Calculated properties

Compound, Symmetry, Case, experiment, Functional, Remark, Result
BaAsF, "Cmcm, #63", -1% biaxial strain in the (001) plane, -, rev-vdW-DF2, doubtful, DOS near E_F (about ±0.2 eV) 0.169 states/eV per atom
BaRh2As, R-3m, -, -, SG4, -, volume 21 Å3/atom
HgGa2Se2Te2, C2, -, -, hybrid DFT (HSE06), -, volume 30 Å3/atom
Ag3Sb, Pmmn, -, "Ag3Sb (phase not stated): band gap 0 eV (metallic, no gap)", HISS+SOC, -, computed energy band gap 0.0 eV
As3PSe6, "Pm, #6", -, -, BEEF-vdW, -, volume 27 Å3/atom
copper carbide Cu3C, "P6_322, #182", -, -, DFT (r2SCAN), -, volume 11 Å3/atom
Li2MgC2O6, "R-3m, #166", -, -, DFT-PBEsol, -, harmonic mean of the directional hole effective masses 1.648 m0
ordered Cd0.75Zn0.25Se0.75Te0.25, "Cm, #8", +0.75% uniaxial strain along [100], -, DFT-PBEsol, -, volume 28 Å3/atom